First-principles data

At the r2SCAN meta-GGA level, O in an interstitial position in dimolybdenum carbide in Pbcn, #60 (H₂O/H₂ atmosphere at 1 bar per gas, in the absence of compound formation) (remark: not checked against measurements; the lowest interstitial has a host atom off its site, which may take a high barrier to reach; in the undisturbed crystal it would dissolve less, bind to vacancies more strongly and perhaps move faster) shows a log10 of the oxygen solubility (atoms per host atom) at 100 °C of -27.5, a log10 of the oxygen solubility (atoms per host atom) at 400 °C of -16.3 and a log10 of the oxygen solubility (atoms per host atom) at 800 °C of -10.9.